Computed values

crystal; system; functional; remark; total electron-impact ionization cross section at 12 eV [Å²]; total electron-impact ionization cross section at 15 eV [Å²]; total electron-impact ionization cross section at 20 eV [Å²]; total electron-impact ionization cross section at 30 eV [Å²]; total electron-impact ionization cross section at 50 eV [Å²]; total electron-impact ionization cross section at 70 eV [Å²]
gaseous CH2CN; name: cyanomethyl radical; binary-encounter-Bethe (BEB) theory on G0W0 levels//ωB97X-D3(BJ); not checked against measurements; 0.0898; 0.534; 1.72; 3.64; 5.38; 5.83
gaseous BCl2(SMe); name: dichloro(methanethiolato)borane; binary-encounter-Bethe (BEB) theory on G0W0 levels//ωB97X-D3(BJ); not checked against measurements; 0.392; 2.16; 5.85; 10.9; 14.7; 15.3
gaseous ZrCl3Br; name: bromotrichlorozirconium; binary-encounter-Bethe (BEB) theory on G0W0 levels//ωB97X-D3(BJ); not checked against measurements; 0.135; 2.63; 7.38; 13.2; 17.5; 18.1
gaseous Si(CH2tBu)Cl3; name: trichloro(neopentyl)silane; binary-encounter-Bethe (BEB) theory on G0W0 levels//ωB97X-D3(BJ); not checked against measurements; 0.180; 2.93; 9.43; 18.6; 25.8; 27.1
gaseous TaCl5(thf); name: pentachloro(tetrahydrofuran)tantalum; binary-encounter-Bethe (BEB) theory on G0W0 levels//ωB97X-D3(BJ); not checked against measurements; 0.774; 4.85; 12.9; 23.9; 32.6; 34.2